With rev-vdW-DF2, we obtain for the reaction Ti(CH3CH(CH3)O)4* → Ti(CH3CH(CH3)O)3* + CH3CH(CH3)O* on Si-terminated C54-TiSi2(111) precovered with 2.8 CH3CH(CH3)O per nm² (slab cell with a surface area of 1.82 nm²) (remark: the surface itself rearranges; the search may have missed a lower arrangement of the layer) a Ti–O distance in the transition state, breaking bond of 3.52 angstrom, a magnitude of the TS imaginary frequency with the slab atoms held fixed of 98 cm-1, a net Bader charge on the adsorbate in the activated complex of -0.54 e and a zero-point energy correction to the forward activation energy of 0.05 eV.